[ωB97M-V//r2SCAN+rVV10 with a CCSD(T) cluster correction] Si(100)-(2×1):H with one H on each dimer atom, etch step (*Ge)2(*SiH)SiH + HCl(g) → (*Ge)2SiHCl + *SiH2 (HCl breaking the Si-Si dimer bond; Ge in place of two of the site's Si neighbours), surface unit cell of 1.18 nm² (remark: not checked against measurements): E_ads of the reactant prior to reaction (more negative = stronger binding) = -0.15 eV, reaction energy with the separated reactants as the zero of energy = -0.95 eV
[r2SCAN+rVV10] α-cristobalite SiO2(101) with 4.9 single silanols per nm², reaction O-MoOCl3* + H2S → O-MoOCl2(SH)* + HCl (co-reactant's ligand exchange; following O-H* + MoOCl4 → O-MoOCl3* + HCl; the grafted Mo is bonded to one O of the surface), 1.63 nm² cell (remark: not checked against measurements): adsorption energy before reaction, E(adsorbed) − E(separated) = -0.48 eV, net reaction energy including product desorption, from separated reactants to separated products = 0.26 eV, E(separated products, best site found) − E(separated reactants) = 0.20 eV, reaction energy from separated reactants to adsorbed products, before desorption = -0.03 eV, desorption energy of the gaseous product = 0.29 eV